Simulation summary

CH2C(O)CHC(C)O adsorbed on Rh(100)
functional: r2SCAN+rVV10//rev-vdW-DF2
remark: the same calculation in rev-vdW-DF2 missed its lab check
formation energy (against CH4(g), H2O(g) and H2(g)): 5.61 eV

amorphous In-Ga oxide (In:Ga = 3:1), In atom (bonded to 6 O; 3.57 Å from the defect) at interstitial H (charge -1; as H on metal; nearest metals Ga at 1.6 Å, In at 2.3 Å, In at 3.0 Å, Ga at 3.4 Å and In at 3.5 Å)
functional: LAK on r2SCAN geometries
remark: such values missed their lab check, which had only other elements; a learned potential made the glass; usually not the lowest form at this charge; includes a lasting rearrangement of the glass
quadrupole coupling C_Q of ¹¹⁵In: 187 MHz

CH3 loss from SiH(CH3)3* to give SiH(CH3)2* and CH3* on Ir(111) with a pre-existing adlayer of 7.8 CH3 per nm², 1.03 nm² cell
functional: harmonic transition-state theory on optB88-vdW//rev-vdW-DF2
remark: the same calculation in rev-vdW-DF2 missed its lab check on clean surfaces' barriers; only an estimate, as no saddle converged; may be too fast, as any rise to the separated fragments isn't counted
log10 of the forward rate constant in s⁻¹ (200 °C): -20.6
log10 of the forward rate constant in s⁻¹ (300 °C): -15.1
log10 of the forward rate constant in s⁻¹ (400 °C): -11.2
log10 of the reaction probability per collision from the gas (300 °C, if the layer doesn't block it): -26.8

fully passivated Si(100)-2×1 with one NH2 on each dimer atom along one side of the row and one H on each along the other, band of the Si-N stretch of NH2 bonded to Si (3 modes per cell) at the reacting site after the step N-H* + MoO2Cl2 → N-MoO2Cl* + HCl, 1.2 nm² cell
functional: PBEsol
remark: the product may have lower forms
harmonic wavenumber (intensity-weighted mean): 783 cm-1